1. SiO2 (amorphous, surface OH: 4.1 nm⁻²), band of the Si-O stretch of OH bonded to Si (mixed with the bend of OH bonded to Si; motion of the slab's own bonds; the lower in wavenumber of 2 such; one mode per cell) at the reacting site before the step O-H* + (O)2MoCl3* → (O)3MoCl2* + HCl (earlier: MoCl5 binds at O-H and loses Cl as HCl, then the grafted group loses Cl as HCl to another O-H), 1.5 nm² per periodic cell: rev-vdW-DF2 (remark: such values missed their lab check in r2SCAN+rVV10; one small patch, and a learned potential made the glass) harmonic vibrational frequency 850 cm^-1